Calculated properties

When Mg2HfZrO6 (P4/mmm) is calculated with PBE, the formation energy is -2.58 eV/atom.
We ran PBEsol on Al1 As1 Ga2 N4 (Pm) (remark: doubtful: it includes the strain energy of another functional's geometry) and found that its formation energy is -0.31 eV/atom.
We ran PET-MAD-S 1.6 (machine-learned potential) on Al2 Ga2 N1 P3 (Cm) and found that its formation energy is -0.63 eV/atom.
We ran PBE on cubic CdZrO3 (remark: doubtful: it includes the strain energy of another functional's geometry) and found that its formation energy is -2.14 eV/atom.
When As1 C1 Ti4 (I-4m2) is calculated with SevenNet-l3i5 (machine-learned potential), the formation energy is -0.39 eV/atom.
When Dy4NiGa12 (Im-3m) is calculated with PBE, the formation energy is -0.56 eV/atom.
When Al1 Cu2 Ga1 O4 (P-3m1) is calculated with LDA, the formation energy is -1.93 eV/atom.
When Ge1 Si1 (P3m1) is calculated with PBE, the formation energy is 0.03 eV/atom.
When Ge1 La1 Ti1 (P4/nmm) is calculated with PBEsol, the formation energy is -0.65 eV/atom.
When B2 PdAl (Pm-3m) is calculated with PBEsol, the formation energy is -0.90 eV/atom. Experiment gives PdAl (phase not stated) a formation enthalpy of -180 kJ/mol, or -0.95 eV/atom.
We ran PET-OMat-S (machine-learned potential) on Mn3 S4 (Fd-3m) (remark: not the ground state) and found that its formation energy is -0.57 eV/atom.
When Nb1 P2 Ta1 (P-6m2) is calculated with r2SCAN+rVV10, the formation energy is -1.08 eV/atom.
When O8 Si3 Ti1 (C2) is calculated with PBE (remark: doubtful: it includes the strain energy of another functional's geometry), the formation energy is -2.82 eV/atom.
When O2 V1 (I41/amd) is calculated with MS2 (remark: doubtful: it includes the strain energy of another functional's geometry), the formation energy is -2.54 eV/atom. In experiments on V2O4 (P21/c), the formation enthalpy is -342 kcal/mol (298 K).
When Ge3 O8 Zr1 (P2/m) is calculated with LDA, the formation energy is -2.46 eV/atom.
When a sheet of Hf1 O2 Te1 is calculated with SevenNet-l3i5 (machine-learned potential), the formation energy is -2.21 eV/atom.
We ran PBE+D3(BJ) on TaWMo2Se8 (P-6m2) and found that its formation energy is -0.67 eV/atom.
We ran PBE on Al1 O4 Ta1 (Cmmm) (remark: doubtful: it includes the strain energy of another functional's geometry) and found that its formation energy is -2.83 eV/atom.
When Hf2 N4 Ti1 V1 (Cmmm) is calculated with PBE, the formation energy is -1.53 eV/atom.
When Co3 Pd1 (P-6m2) is calculated with r2SCAN (remark: doubtful: it includes the strain energy of another functional's geometry), the formation energy is 0.06 eV/atom.
When Ti3NbCo8 (R3m) is calculated with PBE (remark: doubtful: it includes the strain energy of another functional's geometry), the formation energy is -0.26 eV/atom.
When Ni2 Pb1 Ru1 (Fm-3m) is calculated with vdW-DF, the formation energy is 0.51 eV/atom.
We ran PBEsol on Al2 Ga3 N5 (R3m) and found that its formation energy is -0.92 eV/atom.
When CePt2Si2 (P4/nmm) is calculated with PBEsol, the formation energy is -1.12 eV/atom.
We ran PBE on La2 Na2 O1 Sb2 (Imm2) and found that its formation energy is -1.41 eV/atom.
When B1 InN is calculated with PBE, the formation energy is 0.30 eV/atom. In experiments on InN (P63mc), the formation enthalpy is -4.2 kcal/mol, or -0.0911 eV/atom (298 K).
When Cs5 Fe1 Mn2 O6 (I-42d) is calculated with PBE+U, the formation energy is -1.60 eV/atom.
We ran PBE on PdNi3Ge2Si2 (Pm) (remark: doubtful: it includes the strain energy of another functional's geometry) and found that its formation energy is -0.39 eV/atom.
We ran revTPSS on Hf2TiGeO8 (P2) (remark: doubtful: it includes the strain energy of another functional's geometry) and found that its formation energy is -2.90 eV/atom.
We ran SevenNet-l3i5 (machine-learned potential) on Zr2CoCu (Pm) and found that its formation energy is -0.24 eV/atom.
We ran rVV10 on Ru1 Tl3 (P42/mnm) (remark: doubtful: it includes the strain energy of another functional's geometry) and found that its formation energy is 0.26 eV/atom.
We ran PBE on Mo2 Se1 Ta2 Te7 (P3m1) (remark: doubtful: it includes the strain energy of another functional's geometry) and found that its formation energy is -0.32 eV/atom.